Calculated properties

tetragonal MgGa2Te4 (space group No. 111) by r2SCAN+rVV10 -> hole effective mass m_h* in the (001) plane 0.62 m0, c-axis hole mass m_h,c 1.1 m0
monoclinic (NH4)2PO3F·H2O (space group No. 14) by r2SCAN+rVV10 -> a-axis hole effective mass 27 m0
monoclinic NiV2O6·4H2O (space group No. 15) by r2SCAN+U -> effective hole mass along a direction tilted 6° from the normal to the b–c plane 40 m0
TlZrTaO6 (space group P42nm) by r²SCAN -> hole effective mass m_h* in the (001) plane 2.1 m0, c-axis hole mass m_h,c 2.5 m0